Simulation summary

| Crystal | Symmetry | System | Method | p-channel I_ON [μA/μm] |
|---|---|---|---|---|
| orthorhombic InS | Pnnm | carriers: holes, level: amset-hse06, length: 16, thickness: 5, oxide: 1, gates: 2, supply: 0.7, off: -8 | DEVSIM, from AMSET on HSE06's bands | 854 |